Calculated properties

Calculations on monoclinic MoAs₂ [C2/m] (C2 before optimization) with r2SCAN yield a shortest distance from Mo to another atom of 2.578 Å.